Simulation summary

DD-r2SCANH with spin-orbit coupling predicts that AlCsF₆Mg [Imma] has a computed band gap Eg of 13.16 eV.